Computed values

Q: What does DFT (LDA) give for a bilayer of GaSe-type Ga2SSe (Se-Ga-Ga-S from the bottom) on H-MoTe2 midway between AbA BaaB and AbA CbbC stacking (sites lettered from the bottom, anions in capitals, strained to a common lattice) (remark: not checked against measurements)?
A: The energy relative to AbA BaaB stacking is 27.57 meV per unit cell, the perpendicular distance between facing atomic planes of neighbouring layers is 3.399 Å and the electrostatic potential step Δφ across the slab (vacuum above minus below) is -177.8 mV.

Task: estimate the HSE06-D3(BJ) on r2SCAN+rVV10 geometries result for an antiparallel bilayer of GaS on H-MoTe2 in AbA CbbC stacking (sites lettered from the bottom, anions in capitals, strained to a common lattice) (remark: not checked against measurements; sensitive to the layer spacing, which this method didn't relax).
Answer: energy relative to AbA BaaB stacking 14.67 meV per unit cell